First-principles data

crystal; space group; case; method; remark; result; experiment
Bi3SbTe6; -; sheet, -3% biaxial strain in its plane; DFT (PBEsol); -; electron affinity 3.9 eV; -
InGa₃Se₄; #156; -; r2SCAN+D4; -; calculated band gap 1.2 eV; -
Mo₃NbC₃Si; #71; -; DFT (LDA); -; formation energy 0.2 eV/atom; -
Ti₂NbMoC₄; #10; -; optB86b-vdW; -; density of states within about 0.2 eV of the Fermi level 0.379 states/eV per atom; -
Hf₂NbTa₂C₅; #44; shear strain of +0.75% between the [100] and [001] directions; DFT (r2SCAN); -; "energy relative to the unstrained cell 0.543 meV/atom; shear stress 1.988 GPa"; -
LiMg6MnO8; P4/mmm; -; DFT (PBE); -; "density of states within about 0.4 eV of the Fermi level 0.044 states/eV per atom; spin polarisation near the Fermi level 52.34 %; largest spin moment on one atom 3.634 μB"; -
molybdenum hemicarbide; #60; ε_biax = +3% in the (001) plane; DFT (r2SCAN); -; density of states within about 0.4 eV of the Fermi level 0.586 states/eV per atom; -
GaAlPSb; #24; -; DFT (PBE); -; mean electron effective mass 0.09 m_e; -
MgSbSe₃; #148; -; PET-OMAD-S+D3(BJ) (machine-learned potential); -; formation energy -0.4 eV/atom; -
TaNbCo₄; #216; [001] axis strained uniaxially by -1.6%; DFT (PBE); -; volume 13 Å³/atom; -
MgCd2ZnO4; Pm; -; DFT (PBEsol); -; formation energy -1.5 eV/atom; -
PtAu; R-3m; -; SevenNet-l3i5 (machine-learned potential); -; "shear modulus (Hill average) 39.77 GPa; Young's modulus (Hill average) 111.6 GPa; elastic constant C11 268.9 GPa; elastic constant C12 162.0 GPa; elastic constant C13 151.0 GPa; elastic constant C33 253.6 GPa"; -
Zr₄Al₃; #191; -; CHGNet 0.3.0 (machine-learned potential); -; volume 20 Å³/atom; -
Cd₃ZnSe₂Te₂; #156; [0001] axis strained uniaxially by -4.5%; DFT (r2SCAN); -; volume 30 Å³/atom; -
Sn₃GeSi₂N₈; #5; -; DFT (PBE); -; volume 13 Å³/atom; -
SrTiO3; P4mm; at 15 GPa; r2SCANh; -; calculated smallest direct gap 3.546 eV; SrTiO3 (Pm-3m) at ambient pressure: smallest direct gap = 3.74 eV (photoelectrolysis quantum efficiency)
WMoSe₂Te₂; #187; ε_biax = +2.4% in the (0001) plane; HSE06@PBE; doubtful: the step to a band edge, which was taken from another method's bands, may not hold here; calculated smallest direct gap 0.787 eV; -
MnCoNi₆; #123; -; DFT (PBE); -; volume 11 Å³/atom; -
Hf3TiO8; P-4m2; -; r2SCAN+rVV10; doubtful; hole mass (harmonic mean over directions) 1.205 m_e; -
2H-SiC; P63mc; started as wurtzite; hybrid DFT (HSE06); -; calculated smallest direct gap 5.083 eV; SiC (cubic, F-43m): smallest direct gap = 6.0 eV (300 K)
TaWS₂Se₂; -; nanosheet, uniaxially strained in-plane by -0.8%, normal to a shortest lattice vector; PET-OMat-S (machine-learned potential); -; "energy relative to the unstrained cell 0.530 meV/atom; uniaxial stress, positive in tension -0.663 N/m"; -
Ta₃Co₈Al; #12; -; DFT (PBEsol); -; formation energy -0.3 eV/atom; -
Ti₂N₂O; #36; ε_biax = -3% in the (100) plane; DFT (PBEsol); -; volume 16 Å³/atom; -
Al₅InN₆; #157; ε_biax = +3% in the (0001) plane; r2SCAN+D3(BJ)-ATM; without LO-TO splitting; highest zone-center phonon frequency 737 cm-1; -
RuCo₂; #38; -; DFT (PBE); -; calculated band gap 0.0 eV; -
Au₅Bi; #155; [11̄00] axis strained uniaxially by +1.6%; PET-MAD-S 1.6 (machine-learned potential); -; volume 19 Å³/atom; -
PtPdSe₃S; #4; -; DFT (PBEsol); doubtful: the gap is so narrow that the bands may be inverted; hole mass (harmonic mean over directions) 0.604 m_e; -
Ti2Mo3Ni; Cm; at 3 GPa; DFT (LDA); -; density of states within about 0.2 eV of the Fermi level 1.131 states/eV per atom; -
La₃ScO₆; #8; -; DFT (PBE); -; calculated smallest direct gap 3.709 eV; -
CuZnO₂; #166; at 12 gigapascals; DFT (r2SCAN); -; "density of states within about 0.2 eV of the Fermi level 0.512 states/eV per atom; mean Fermi velocity 2.332 10⁵ m/s; spin polarisation near the Fermi level -100 %; largest spin moment on one atom 0.627 μB"; -
Ga₃P₂As; #44; -; DFT (PBEsol); -; formation energy -0.4 eV/atom; -
defect chalcopyrite cadmium aluminum sulfide; -; -; DFT (PBEsol); -; calculated band gap 2.6 eV; band gap = 4.2 eV (tetragonal, approximate)